Calculated properties

a free-standing (001) film of 6 cation layers cut from polar orthorhombic (Pca21) HfO2, polar axis c, 1×2 cell, with 2 × (OH⁻ added on the positive face and H⁺ added on the negative face), doped with 1 Mg for Hf and 1 O vacancy per 52 Å² cell, dopants in the outermost cation layer at the polarization's negative face / LDA on r2SCAN+rVV10 geometries (remark: not checked against measurements) / solution energy (taking up rock-salt MgO and giving off monoclinic HfO2): -0.262 eV per Mg